Q: What does HSE06 give for orthorhombic barium aluminate (Ama2)?
A: The calculated band gap is 5.59 eV.
As measured, BaAl2O4 (P63) has a band gap of 5.8 eV (approximate).

Q: What does LDA (VWN) give for tetragonal Mg2ScAg (P4/mmm)?
A: The calculated band gap is 0.00 eV.

Task: estimate the DD-RSH-CAM+SOC result for orthorhombic Tl3GaO4Cl4 (Fmm2).
Answer: calculated band gap 3.24 eV

Q: What does HISS+SOC give for monoclinic K2PbSTe (P2_1/m) (+2.4% shear strain between [100] and [010])?
A: The calculated band gap is 1.57 eV.

Task: estimate the HSE06 result for Zr3AgAu5Al3 (Imm2).
Answer: calculated band gap 0.00 eV

Task: estimate the HSE06 result for triclinic BaCu2TiS3Se (P1).
Answer: calculated band gap 1.92 eV

Task: estimate the LDA result for tetragonal ordered Ga0.6Al0.4As (I-4m2) (on the lattice of Ga3Al2P5).
Answer: calculated band gap 1.21 eV
In experiments on Ga0.6Al0.4As (alloy, F-43m), the band gap is 1.92 eV (film, 296 K, band-edge photoluminescence peak energy, composition by AES).

Task: estimate the optB88-vdW result for trigonal Si5Ge (P3m1).
Answer: calculated band gap 0.62 eV

Q: What does HSE06 give for K4InBr5 (I4/m)?
A: The calculated band gap is 3.72 eV.

Q: What does HSEsol give for trigonal Mo2CrS2Se4 (P3m1) (-2% biaxial strain in the (0001) plane) (remark: not the ground state; doubtful: the gap is so narrow that the bands may be crossed or inverted)?
A: The calculated band gap is 0.06 eV.

Q: What does HSE06 give for monoclinic KRhTe2 (C2/m)?
A: The calculated band gap is 0.98 eV.

Task: estimate the HSE06 result for CsBaCO3F (P-6m2) (remark: doubtful: two programs disagree under PBEsol).
Answer: calculated band gap 5.87 eV

Task: estimate the LDA result for monoclinic GaAl5P5As (Cm) (+2% biaxial strain in the (001) plane).
Answer: calculated band gap 1.30 eV

Task: estimate the DD-r2SCANH result for trigonal AlSc4InN6 (P3m1).
Answer: calculated band gap 1.56 eV

Q: What does PBEsol give for ZrTaB4 (P6/mmm) (2 + 2 superlattice)?
A: The calculated band gap is 0.00 eV.

Task: estimate the BEEF-vdW result for cubic ZrCr2Mn (F-43m) (on the lattice of TiCr2Mn).
Answer: calculated band gap 0.00 eV